Formula & Space group & Theory & Remark & Result \\
\hline
Sr₂AlNbO₆ & Fm3̄m & DFT-LDA & of the electrons alone, at long wavelengths & RI 2.15; birefringence magnitude 0.000 \\
kyawthuite (BiSbO₄) & - & r²SCAN+D4 & the highest polar mode's & Γ-point TO mode frequency 708 cm-1 \\